Task: estimate the DFT-r2SCAN result for SnTa3S6 (P63/mcm).
Answer: heat of formation -1.14 eV per atom

Q: What does r2SCAN+rVV10 give for CdAlSbS (R3m, No. 160)?
A: The heat of formation is -0.56 eV per atom.

Task: estimate the DFT-r2SCAN result for MgTi₂O₂(PO₄)₂ (P2₁/c, No. 14).
Answer: heat of formation -2.93 eV per atom

Measurements on RbBO2 (R-3c) find a formation enthalpy of -971 kJ/mol (298 K).
Task: estimate the DFT-r2SCAN result for RbBO₂ (rubidium metaborate) (R-3c, No. 167).
Answer: heat of formation -2.44 eV per atom

Task: estimate the r2SCAN+rVV10 result for GeSb₄S₇ (P-3m1, No. 164).
Answer: heat of formation -0.23 eV per atom

Q: What does DFT-r2SCAN give for Ba2MoO4 (I4/mmm)?
A: The heat of formation is -2.71 eV per atom.

Task: estimate the DFT-r2SCAN result for LiPr₂(CN₂)₂F₃ (C2/c, No. 15).
Answer: heat of formation -2.06 eV per atom

Task: estimate the DFT-r2SCAN result for K₂NiP₂ (potassium nickel phosphide) (Cmcm, No. 63).
Answer: heat of formation -0.58 eV per atom

Task: estimate the DFT-r2SCAN result for IrAsP (P2₁/c, No. 14).
Answer: heat of formation -0.72 eV per atom

Task: estimate the DFT-r2SCAN result for NiCrTiS₄ (nickel chromium titanium sulfide) (Imma, No. 74).
Answer: heat of formation -1.12 eV per atom

Q: What does r2SCAN+rVV10 give for Cd₄ZnSe₅ (cadmium zinc selenide) (R3m, No. 160)?
A: The heat of formation is -0.73 eV per atom.

Q: What does r2SCAN+rVV10 give for K2MnTe2 (Ibam)?
A: The heat of formation is -1.07 eV per atom.